compound; system; functional; remark; result
O vacancy near the amorphous SiO2/amorphous InGaZnO4 interface (model 2); 5.5 Å into the amorphous InGaZnO4 from interface 2, at a site bonded to 3 Ga + 1 In; r2SCAN meta-GGA; "one site in one model; one charge is only metastable; the glass itself may hold the carrier; not converged with the cell's size; the same calculation in HSE06 missed its lab check"; transition level above valence band of amorphous InGaZnO4 (+1/0) 2.03 eV
V_O + N near the interface of a-Al2O3 on a-InGaZnO4; 0.2 Å into the amorphous InGaZnO4 from interface 1; HISS; "one site in one model; includes a wider rearrangement of the stack; the same calculation in HSE06 missed its lab check"; transition level above valence band of amorphous InGaZnO4 (+4/+2) 2.22 eV